Computed values

| Formula | Case | Theory | Remark | Result |
|---|---|---|---|---|
| the reaction SiH3OC(CH3)(CHC(CH3)(O))* → acac* + SiH3* on Mo(111) | acac: acetylacetonate | optB88-vdW//rev-vdW-DF2 | the same calculation in rev-vdW-DF2 missed its lab check; it probably has a faster way to split; only an estimate, as no saddle converged | TS energy vs. gas-phase reactant -3.58 eV |
| reaction Ir(C2H4)2(Cp)* → Ir(C2H4)2* + (Cp)* on Al/Ir-terminated IrAl(110) | - | RPBE//rev-vdW-DF2 | the path may rise further; a lower path, on which other bonds change too, may exist; only an estimate, as no saddle converged | TS energy vs. gas-phase reactant 2.66 eV |
| dissociation of adsorbed CH3OH into adsorbed CH2OH and H on Ru(10-15) with 1.8 preadsorbed ethylbenzene molecules per nm² | 1.69 nm² cell, PhEt: ethylbenzene | RPBE//rev-vdW-DF2 | any barrier to entering the layer is left out | TS energy vs. gas-phase reactant 0.83 eV |
| reaction AlH(CH3)2* → Al(CH3)2* + H* on Al-terminated θ-CuAl2(001) precovered with 6.8 CH3 per nm² | simulation cell of 1.46 nm² in the surface plane | rev-vdW-DF2 | this method missed its lab check on clean surfaces' barriers; the barrier may be too high, as the path starts above the reactants' lowest state; the surface itself rearranges; the layer rearranges into a higher form than its reference, and a lower one may exist | TS energy vs. gas-phase reactant -0.24 eV; transition-state destabilization relative to the clean surface, both energies referenced to the gas (positive = less stable) 0.84 eV |
| reaction AlH3(N(CH3)3)* → AlH3* + N(CH3)3* on Al-terminated RuAl(100) precovered with 14.9 Al per nm² | simulation cell of 1.07 nm² in the surface plane | RPBE//rev-vdW-DF2 | the barrier may be far too high, as the path may not begin at the reactant's lowest pose; the layer is metastable; only an estimate, as no saddle converged | TS energy vs. gas-phase reactant 0.15 eV; transition-state destabilization relative to the clean surface, both energies referenced to the gas (positive = less stable) 0.81 eV |
| HF* → F* + H* on F-precovered Rh(111) (13.9 F atoms/nm²) | simulation cell of 1.01 nm² in the surface plane | r2SCAN+rVV10//rev-vdW-DF2 | the same calculation in rev-vdW-DF2 missed its lab check on clean surfaces' barriers; the slab's lower magnetic state isn't used | TS energy vs. gas-phase reactant 1.86 eV; transition-state destabilization relative to the clean surface, both energies referenced to the gas (positive = less stable) 1.60 eV |
| splitting of SiF3N(CH3)2* into N(CH3)2* and SiF3* on the Mo3Si(110) surface with silicon as the outermost layer | - | RPBE//rev-vdW-DF2 | DFT didn't follow the whole path | TS energy vs. gas-phase reactant 0.96 eV |
| scission of surface-bound CH3OH into surface-bound CH3 and OH on Ir(111) predosed with F to 13.6 atoms/nm² | simulation cell of 1.03 nm² in the surface plane | optB88-vdW//rev-vdW-DF2 | the same calculation in rev-vdW-DF2 missed its lab check on clean surfaces' barriers; any barrier to entering the layer is left out; only an estimate, as no saddle converged | TS energy vs. gas-phase reactant -0.64 eV |